* Na2PbHgCl6 in R3, -0.75% uniaxial strain along [1-100]: r²SCAN lattice parameter a 6.989 Å, cell length c 18.98 Å, D<sub>calc</sub> 4.112 g/cc, average nearest-neighbor distance ⟨d<sub>NN</sub>⟩ 2.711 Å, min. Pb–1NN distance 2.826 Å, maximum distance from Pb to its first-shell neighbors 2.970 Å
* Al<sub>3</sub>NiW<sub>2</sub> in R-3m, -4.5% uniaxial strain parallel to [0001]: r²SCAN lattice parameter a 5.047 Å, cell length c 10.84 Å, D<sub>calc</sub> 10.57 g/cc, average nearest-neighbor distance ⟨d<sub>NN</sub>⟩ 2.426 Å, min. Ni–1NN distance 2.321 Å, maximum distance from Ni to its first-shell neighbors 2.321 Å
* rock-salt MgTe: r²SCAN lattice parameter a 5.949 Å, D<sub>calc</sub> 4.792 g/cc, average nearest-neighbor distance ⟨d<sub>NN</sub>⟩ 2.975 Å, avg. distance from Te to its 6 NNs 2.975 Å [experiment: MgTe (wurtzite, P63mc): density 3.85 g/cm³]
* SnPtS2Te2 in P3m1: r2SCAN+D3(BJ) lattice parameter a 3.834 Å, cell length c 11.91 Å, D<sub>calc</sub> 6.933 g/cc, average nearest-neighbor distance ⟨d<sub>NN</sub>⟩ 2.641 Å, min. Te–1NN distance 2.657 Å, maximum distance from Te to its first-shell neighbors 2.663 Å
* Fe5Ni in P4/mmm, +1.5% uniaxial strain along [001]: r²SCAN (remark: not the ground state) lattice parameter a 2.462 Å, cell length c 11.70 Å, D<sub>calc</sub> 7.919 g/cc, average nearest-neighbor distance ⟨d<sub>NN</sub>⟩ 2.462 Å, min. Ni–1NN distance 2.462 Å, maximum distance from Ni to its first-shell neighbors 2.513 Å
* Hg<sub>3</sub>MgSSe<sub>2</sub>Te in Cm: r²SCAN lattice parameter a 8.722 Å, b lattice parameter 8.707 Å, cell length c 7.515 Å, D<sub>calc</sub> 6.713 g/cc, average nearest-neighbor distance ⟨d<sub>NN</sub>⟩ 2.576 Å, ∠(a, c) of the conventional cell 125.1 degrees
* Bi<sub>3</sub>La<sub>3</sub>SeTe<sub>2</sub>Y<sub>3</sub> in Cm, under 3 GPa: r²SCAN lattice parameter a 7.688 Å, b lattice parameter 13.27 Å, cell length c 7.633 Å, D<sub>calc</sub> 7.447 g/cc, average nearest-neighbor distance ⟨d<sub>NN</sub>⟩ 3.040 Å, min. Te–1NN distance 3.082 Å
* InMoO4F in C2/m, +3% uniaxial strain along [001]: r²SCAN lattice parameter a 9.082 Å, b lattice parameter 7.107 Å, D<sub>calc</sub> 4.035 g/cc, average nearest-neighbor distance ⟨d<sub>NN</sub>⟩ 1.860 Å, min. F–1NN distance 2.107 Å, maximum distance from F to its first-shell neighbors 2.117 Å
* AlN: r²SCAN lattice parameter a 3.107 Å, cell length c 4.979 Å, D<sub>calc</sub> 3.271 g/cc, average nearest-neighbor distance ⟨d<sub>NN</sub>⟩ 1.888 Å, smallest separation between any aluminum atom and another atom 1.888 Å [experiment: a = 3.112 Å (wurtzite), density 3.26 g/cm³ (2H)]
* Cd<sub>5</sub>MgSe<sub>4</sub>Te<sub>2</sub> in P3m1: r²SCAN lattice parameter a 4.421 Å, cell length c 21.65 Å, D<sub>calc</sub> 5.245 g/cc, average nearest-neighbor distance ⟨d<sub>NN</sub>⟩ 2.680 Å
* InAlPAs in R3m: r²SCAN lattice parameter a 4.096 Å, cell length c 20.02 Å, D<sub>calc</sub> 4.243 g/cc, average nearest-neighbor distance ⟨d<sub>NN</sub>⟩ 2.433 Å, min. P–1NN distance 2.356 Å, maximum distance from P to its first-shell neighbors 2.532 Å
* Hf3Si2 in P4/mbm, +0.5% biaxial strain in the (001) plane: r²SCAN lattice parameter a 7.034 Å, cell length c 3.643 Å, D<sub>calc</sub> 10.90 g/cc, average nearest-neighbor distance ⟨d<sub>NN</sub>⟩ 2.629 Å, min. Si–1NN distance 2.461 Å, maximum distance from Si to its first-shell neighbors 2.793 Å [experiment: unstrained Hf3Si2 (U3Si2 type, P4/mbm): a = 7 Å, density 10.92 g/cm³]